First-principles data

1. tetragonal Mg5K3Cs3F16 (I4mm, #107): r2SCAN+rVV10 calculated energy band gap 7.2 eV
2. inverse spinel In2MgO4 (Imma, #74): HSE06 calculated energy band gap 3.0 eV
3. orthorhombic Ga4BiLi7O12 (Pmn2_1, #31): HSE06 calculated energy band gap 3.2 eV
4. monoclinic Sc2BaTe4 (P2/m, #10): HSE06 calculated energy band gap 0.9 eV
5. monoclinic NiBa3As2Cl4 (P2_1/m, #11): HSE06 calculated energy band gap 0.0 eV
6. triclinic Zn8Mg3TlTe12 (P1, #1): HSEsol calculated energy band gap 0.8 eV
7. rhombohedral VSn2La12KO24 (R3, #146), start: r²SCAN: GW (G₀W₀@r2SCAN) calculated energy band gap 2.4 eV
8. monoclinic Nb8Mn3LiO16 (P2, #3): r²SCAN calculated energy band gap 0.0 eV
9. orthorhombic BiF5 (Cmc2_1, #36): HSE06+D3 calculated energy band gap 3.1 eV
10. PbGd15O24 (R-3): HSE06 calculated energy band gap 2.1 eV
11. monoclinic Ga2Cu2Li4Cs4Se5S3 (C2, #5): DD-RSH-CAM with spin-orbit coupling calculated energy band gap 4.1 eV
12. monoclinic MgK4O3 (Cc, #9): HSE06 calculated energy band gap 3.3 eV
13. orthorhombic CrBaO3 (Pnma, #62): r²SCAN calculated energy band gap 1.5 eV
14. monoclinic Ag2RbTe2 (P2_1/m, #11): HSE06 calculated energy band gap 0.0 eV
15. Lu4Sn3O12 (P-1): HSE06 calculated energy band gap 4.3 eV
16. orthorhombic SnY6S4 (Cmcm, #63): r²SCAN calculated energy band gap 0.0 eV
17. orthorhombic AlReGe (Cmcm, #63): r²SCAN calculated energy band gap 0.4 eV
18. monoclinic PbTaTi2C2Sb (P2_1/m, #11): r²SCAN calculated energy band gap 0.0 eV
19. monoclinic InP6N11 (C2/m, #12): DD-r2SCANH with spin-orbit coupling calculated energy band gap 3.8 eV
20. orthorhombic GaTeI (Pnma, #62): an optimally tuned hybrid with spin-orbit coupling calculated energy band gap 2.7 eV
21. Re3As7 (Im-3m): HSE06 calculated energy band gap 0.0 eV
22. rhombohedral Mo3Ir2O12 (R-3c, #167): HSE06 calculated energy band gap 2.6 eV
23. Sr3Mg3Sb4 (I-43d), start: r²SCAN: GW (G₀W₀@r2SCAN) calculated energy band gap 1.6 eV
24. hexagonal TiLaClF6 (P6_3/mmc, #194): HSE06 calculated energy band gap 3.9 eV
25. rhombohedral AlMg3CuS5 (R3m, #160): HSE06 calculated energy band gap 1.1 eV
26. orthorhombic Se2S6 (Fddd, #70): HSE06 calculated energy band gap 2.7 eV
27. cubic ordered Ba0.75Sr0.25O (Pm-3m, #221): HSE06 calculated energy band gap 3.5 eV
28. orthorhombic MoTaKO6 (Pnma, #62): HSE06 calculated energy band gap 4.0 eV
29. orthorhombic Hf3ScN (Pmn2_1, #31): HSE06 calculated energy band gap 0.0 eV
30. monoclinic V2Ta3AgO13 (C2, #5): HSE06 calculated energy band gap 3.6 eV
31. hexagonal WN2 (P6_422, #181): HSE06 calculated energy band gap 1.6 eV
32. trigonal ZrHf2InRb3CsSbO12 (P3m1, #156): G0W0 with spin-orbit coupling calculated energy band gap 5.2 eV